HSE06 run on ZnAl4As4Se [R3m] finished: calculated band gap = 2.14 eV
r2SCAN run on tetragonal Y5ZnTe4 [I4/m] finished: calculated band gap = 0.00 eV
DD-RSH-CAM with spin-orbit coupling run on orthorhombic ScInS3 [Cmc2_1] finished: calculated band gap = 3.20 eV
HSE06 run on rhombohedral Pb4Zr3TeO13 [R3m] finished: calculated band gap = 2.60 eV
an optimally tuned hybrid run on monoclinic Sc3O3(BO3) [Cm] finished: calculated band gap = 6.02 eV
HSE06 run on rhombohedral Bi6WO12 [R-3] finished: calculated band gap = 3.33 eV
HSE06 run on orthorhombic TiGeO4 [Cmmm] finished: calculated band gap = 2.97 eV
r²SCAN+rVV10 run on orthorhombic Li4Ba3Bi4 [Immm] finished: calculated band gap = 0.00 eV
r²SCAN+rVV10 run on PbSi3Te4 [Pm-3m] finished: calculated band gap = 0.00 eV
vdW-DF-cx run on trigonal Pb2Bi2Se5 [P-3m1] (remark: without spin-orbit coupling) finished: calculated band gap = 0.29 eV
HSE06 run on tetragonal TaNb2O6 [P4_2/mnm] finished: calculated band gap = 0.43 eV
HSE06+D3 run on orthorhombic InSbS3 [Pnma] finished: calculated band gap = 2.04 eV
HSE06 run on orthorhombic RbCu5Se3 [Pmma] finished: calculated band gap = 0.83 eV
r²SCAN+rVV10 run on tetragonal Na2SrGeSe4 [I-42m] finished: calculated band gap = 2.04 eV
HSE06 run on LiScGeO4 [Pnma] finished: calculated band gap = 5.96 eV
r²SCAN+U run on orthorhombic FeSbO4 [Cmmm] finished: calculated band gap = 2.33 eV